Calculated properties

compound & symmetry & functional & remark & calculated band gap [eV] \\
\hline
orthorhombic holmium aluminate & - & HSE & 4f levels left out & 7.62 \\
orthorhombic AlLaCaO$_4$ & Cmcm & HSE & - & 4.76 \\
orthorhombic zinc silicon nitride & Pna2$_1$ & r²SCAN & - & 3.87 \\
tetragonal AgCu$_{2}$AsTe$_{4}$ & I-42m & HSE & - & 0.00 \\